Simulation summary

compound; method; interface spacing [Å]
Zn(0001) on Si2N2O(010) (sinoite structure); r2SCAN+rVV10; 2.12